Formula  Symmetry  System  Theory  Result
HfPt2Ag  I4/mmm  -  BEEF-vdW  resistivity–mean free path product in the basal plane 19.67 10⁻¹⁶ Ω m²; out-of-plane (c-axis) ρλ product 9.800 10⁻¹⁶ Ω m²
Zr2CO  R-3m  -  r2SCAN+rVV10  resistivity–mean free path product in the basal plane 9.371 10⁻¹⁶ Ω m²; out-of-plane (c-axis) ρλ product 29.30 10⁻¹⁶ Ω m²
YScAuAg  P4mm  -  r2SCAN  resistivity–mean free path product in the basal plane 11.05 10⁻¹⁶ Ω m²; out-of-plane (c-axis) ρλ product 17.43 10⁻¹⁶ Ω m²
TiAuB  P-3m1  -  PBEsol  resistivity–mean free path product in the basal plane 20.45 10⁻¹⁶ Ω m²; out-of-plane (c-axis) ρλ product 25.69 10⁻¹⁶ Ω m²; isotropic Poisson ratio (VRH) 0.287; longitudinal sound velocity vl (polycrystalline) 5.208 km s⁻¹; S-wave velocity of the polycrystalline material 2.847 km s⁻¹; elastic Debye temperature θD 404.8 K
Cu2NiSn  P4/mmm  -  r2SCAN  resistivity–mean free path product in the basal plane 7.366 10⁻¹⁶ Ω m²; out-of-plane (c-axis) ρλ product 8.642 10⁻¹⁶ Ω m²
face-centered cubic palladium  -  -1.5% biaxial strain parallel to (111)  optB86b-vdW  resistivity–mean free path product in the basal plane 3.820 10⁻¹⁶ Ω m²; out-of-plane (c-axis) ρλ product 4.941 10⁻¹⁶ Ω m²; energy relative to the unstrained structure 6.021 meV atom⁻¹; mean in-plane stress (negative in compression) -4.713 GPa
Y2NiZnC  P4/mmm  -  PBEsol  resistivity–mean free path product in the basal plane 15.49 10⁻¹⁶ Ω m²; out-of-plane (c-axis) ρλ product 11.02 10⁻¹⁶ Ω m²; isotropic Poisson ratio (VRH) 0.295; longitudinal sound velocity vl (polycrystalline) 5.415 km s⁻¹; S-wave velocity of the polycrystalline material 2.921 km s⁻¹; elastic Debye temperature θD 373.1 K
Zr2GeC  R-3m  -  PBEsol  resistivity–mean free path product in the basal plane 13.00 10⁻¹⁶ Ω m²; out-of-plane (c-axis) ρλ product 18.95 10⁻¹⁶ Ω m²
TiZn2Si  P4/mmm  -  r2SCAN  resistivity–mean free path product in the basal plane 13.35 10⁻¹⁶ Ω m²; out-of-plane (c-axis) ρλ product 18.98 10⁻¹⁶ Ω m²
K  Im-3m  -2% biaxial strain in the (001) plane  optPBE-vdW  resistivity–mean free path product in the basal plane 21.75 10⁻¹⁶ Ω m²; out-of-plane (c-axis) ρλ product 21.66 10⁻¹⁶ Ω m²; energy relative to the unstrained structure 0.638 meV atom⁻¹; mean in-plane stress (negative in compression) -0.047 GPa
VRuGe  P-6m2  in the NbRuGe lattice  r2SCAN  resistivity–mean free path product in the basal plane 14.56 10⁻¹⁶ Ω m²; out-of-plane (c-axis) ρλ product 6.233 10⁻¹⁶ Ω m²
MgGa3  I4/mmm  -  r2SCAN  resistivity–mean free path product in the basal plane 7.493 10⁻¹⁶ Ω m²; out-of-plane (c-axis) ρλ product 7.588 10⁻¹⁶ Ω m²
BaSrPd2As2  P-3m1  -  PBEsol  resistivity–mean free path product in the basal plane 11.47 10⁻¹⁶ Ω m²; out-of-plane (c-axis) ρλ product 48.31 10⁻¹⁶ Ω m²; isotropic Poisson ratio (VRH) 0.319; longitudinal sound velocity vl (polycrystalline) 4.004 km s⁻¹; S-wave velocity of the polycrystalline material 2.062 km s⁻¹; elastic Debye temperature θD 237.9 K
Sr2MgAl  R3m  -  r2SCAN  resistivity–mean free path product in the basal plane 22.55 10⁻¹⁶ Ω m²; out-of-plane (c-axis) ρλ product 17.57 10⁻¹⁶ Ω m²
ZrTaC  R3m  in the TiTaC lattice  r2SCAN  resistivity–mean free path product in the basal plane 10.75 10⁻¹⁶ Ω m²; out-of-plane (c-axis) ρλ product 8.188 10⁻¹⁶ Ω m²
molybdenum  Im-3m  +1.6% equibiaxial strain in (111), other strain components zero  LDA  resistivity–mean free path product in the basal plane 5.910 10⁻¹⁶ Ω m²; out-of-plane (c-axis) ρλ product 5.935 10⁻¹⁶ Ω m²; energy relative to the unstrained structure 15.04 meV atom⁻¹; mean in-plane stress (negative in compression) 9.745 GPa
molybdenum monoarsenide  P4/nmm  -  N12  resistivity–mean free path product in the basal plane 8.690 10⁻¹⁶ Ω m²; out-of-plane (c-axis) ρλ product 11.68 10⁻¹⁶ Ω m²
ScZrPSe  R3m  -  r2SCAN  resistivity–mean free path product in the basal plane 34.67 10⁻¹⁶ Ω m²; out-of-plane (c-axis) ρλ product 95.66 10⁻¹⁶ Ω m²
CuAg  P-6m2  -  r2SCAN  resistivity–mean free path product in the basal plane 7.625 10⁻¹⁶ Ω m²; out-of-plane (c-axis) ρλ product 8.481 10⁻¹⁶ Ω m²
LaZnGe  P6/mmm  -  PBEsol  resistivity–mean free path product in the basal plane 16.67 10⁻¹⁶ Ω m²; out-of-plane (c-axis) ρλ product 17.64 10⁻¹⁶ Ω m²; isotropic Poisson ratio (VRH) 0.288; longitudinal sound velocity vl (polycrystalline) 4.050 km s⁻¹; S-wave velocity of the polycrystalline material 2.211 km s⁻¹; elastic Debye temperature θD 260.7 K
YCuAu2  I4/mmm  on the lattice of YPtAu2  PBEsol  resistivity–mean free path product in the basal plane 11.10 10⁻¹⁶ Ω m²; out-of-plane (c-axis) ρλ product 19.29 10⁻¹⁶ Ω m²
magnesium acetylide  P6/mmm  in the MgB2 lattice  r2SCAN  resistivity–mean free path product in the basal plane 4.023 10⁻¹⁶ Ω m²; out-of-plane (c-axis) ρλ product 19.56 10⁻¹⁶ Ω m²
PtPdAgAl  P4mm  -  r2SCAN  resistivity–mean free path product in the basal plane 12.76 10⁻¹⁶ Ω m²; out-of-plane (c-axis) ρλ product 9.337 10⁻¹⁶ Ω m²
CaYPt2  P4/mmm  -  r2SCAN  resistivity–mean free path product in the basal plane 11.98 10⁻¹⁶ Ω m²; out-of-plane (c-axis) ρλ product 11.18 10⁻¹⁶ Ω m²
NbIn2  P4/mmm  -  vdW-DF-C09  resistivity–mean free path product in the basal plane 13.81 10⁻¹⁶ Ω m²; out-of-plane (c-axis) ρλ product 53.25 10⁻¹⁶ Ω m²
RuRh2Pt  I4/mmm  -  r2SCAN  resistivity–mean free path product in the basal plane 4.236 10⁻¹⁶ Ω m²; out-of-plane (c-axis) ρλ product 6.118 10⁻¹⁶ Ω m²